HSE06+D3 gives ZnBeTe2 (I-42d) a net magnetization of 0.00 μ_B/atom. r2SCAN gives Na2LiCa3Mg3Sb2PTe3 (P31m) a heat of formation of -1.14 eV/atom.